Computed values

| Crystal | Symmetry | Theory | Remark | Result |
|---|---|---|---|---|
| Pt3PdCo2Si6 | Pmm2 | PET-OMat-S (machine-learned potential) | - | shear modulus (Hill average) 66.41 GPa; Young's modulus (Hill average) 177.4 GPa; highest zone-centre vibration of the computed cell 402.3 cm⁻¹; Poisson's ratio (Hill average) 0.335; longitudinal speed of sound in a polycrystal 5.191 km/s; transverse speed of sound in a polycrystal 2.583 km/s |
| monoclinic Bi3PtNi | P21/m | MACE-MPA-0 (machine-learned potential) | - | shear modulus (Hill average) 19.89 GPa; Young's modulus (Hill average) 53.52 GPa; highest zone-centre vibration of the computed cell 165.8 cm⁻¹; Poisson's ratio (Hill average) 0.345; longitudinal speed of sound in a polycrystal 2.635 km/s; transverse speed of sound in a polycrystal 1.280 km/s |
| monoclinic SnSiGe2Se8 | C2 | MACE-MPA-0 (machine-learned potential) | - | shear modulus (Hill average) 10.38 GPa; Young's modulus (Hill average) 25.93 GPa; highest zone-centre vibration of the computed cell 382.1 cm⁻¹; energy of mixing from SnGe3Se8 and SnSi3Se8 in the C2 structure 1.160 meV/atom; Poisson's ratio (Hill average) 0.249; longitudinal speed of sound in a polycrystal 2.681 km/s |
| monoclinic AlSc2Ag3O6 | C2/m | DFT-PBEsol | - | shear modulus (Hill average) 46.32 GPa; Young's modulus (Hill average) 125.7 GPa; highest zone-centre vibration of the computed cell 653.3 cm⁻¹; median energy of the optical transitions 5.045 eV; energy of mixing from AgAlO2 and AgScO2 in the R-3m structure 24.90 meV/atom; Poisson's ratio (Hill average) 0.356 |
| Ca3PdZn8 | C2/m | MACE-MPA-0 (machine-learned potential) | - | shear modulus (Hill average) 24.82 GPa; Young's modulus (Hill average) 64.54 GPa; elastic constant C11 77.40 GPa; elastic constant C12 37.13 GPa; elastic constant C13 38.48 GPa; elastic constant C33 107.7 GPa |
| triclinic Zn12SiGe5O24 | P1 | rigid-ion Morse (force field) | doubtful: the cell isn't fully relaxed | shear modulus (Hill average) 33.09 GPa; Young's modulus (Hill average) 91.35 GPa; highest zone-centre vibration of the computed cell 890.2 cm⁻¹; energy of mixing from Zn2SiO4 and Zn2GeO4 in the R-3 structure 1.639 meV/atom; Poisson's ratio (Hill average) 0.380; longitudinal speed of sound in a polycrystal 6.029 km/s |
| monoclinic aluminium monoselenide | Cm | vdW-DF2 | - | shear modulus (Hill average) 14.63 GPa; Young's modulus (Hill average) 37.01 GPa; Poisson's ratio (Hill average) 0.265 |
| tetragonal Al2AuCuSe4 | I-4 | DFT-HSE06 | - | shear modulus (Hill average) 24.51 GPa; Young's modulus (Hill average) 65.48 GPa; Poisson's ratio (Hill average) 0.336; longitudinal speed of sound in a polycrystal 4.174 km/s; transverse speed of sound in a polycrystal 2.076 km/s; elastic Debye temperature 243.9 K |
| monoclinic Ga3InN2Sb2 | C2 | PET-OMat-S (machine-learned potential) | - | shear modulus (Hill average) 43.01 GPa; Young's modulus (Hill average) 108.9 GPa; Poisson's ratio (Hill average) 0.266 |
| rhombohedral Ca7SrN4H4 | R3m | PET-OMAD-S (machine-learned potential) | - | shear modulus (Hill average) 42.66 GPa; Young's modulus (Hill average) 101.6 GPa; highest zone-centre vibration of the computed cell 835.3 cm⁻¹; energy of mixing from Sr2NH and Ca2NH in the Fd-3m structure 7.670 meV/atom; Poisson's ratio (Hill average) 0.190; longitudinal speed of sound in a polycrystal 6.324 km/s |
| monoclinic AlRbS2 | C2 | DFT-PBEsol | - | shear modulus (Hill average) 6.38 GPa; Young's modulus (Hill average) 16.89 GPa; Poisson's ratio (Hill average) 0.323 |
| hexagonal Ti4C2PSe | P-6m2 | PET-OMAD-S (machine-learned potential) | - | shear modulus (Hill average) 126.9 GPa; Young's modulus (Hill average) 307.2 GPa; elastic constant C11 304.3 GPa; elastic constant C12 101.5 GPa; elastic constant C13 106.8 GPa; elastic constant C33 355.9 GPa |
| trigonal TlYGeBr6 | P312 | PET-OMat-S (machine-learned potential) | - | shear modulus (Hill average) 5.07 GPa; Young's modulus (Hill average) 13.49 GPa; elastic constant C11 27.05 GPa; elastic constant C12 15.19 GPa; elastic constant C13 8.79 GPa; elastic constant C33 12.68 GPa |
| Ru2PN3 | Pm | MACE-MPA-0 (machine-learned potential) | - | shear modulus (Hill average) 33.28 GPa; Young's modulus (Hill average) 91.70 GPa; highest zone-centre vibration of the computed cell 839.6 cm⁻¹; energy of mixing from RuN2 and RuP2 in the Pnnm structure 119.7 meV/atom; Poisson's ratio (Hill average) 0.378; longitudinal speed of sound in a polycrystal 4.888 km/s |
| rhombohedral Ga5Zn3 | R-3m | MACE-MPA-0 (machine-learned potential) | - | shear modulus (Hill average) 8.01 GPa; Young's modulus (Hill average) 22.84 GPa; elastic constant C11 55.28 GPa; elastic constant C12 45.01 GPa; elastic constant C13 50.61 GPa; elastic constant C33 69.38 GPa |
| monoclinic Al8GaInAs8Sb2 | Pm | MACE-MPA-0+D3(BJ) (machine-learned potential) | - | shear modulus (Hill average) 29.87 GPa; Young's modulus (Hill average) 79.14 GPa; highest zone-centre vibration of the computed cell 367.0 cm⁻¹; energy of mixing from InAl4As4Sb and GaAl4As4Sb in the R3m structure 0.423 meV/atom; Poisson's ratio (Hill average) 0.325; Vickers hardness (empirical estimate) 4.511 GPa |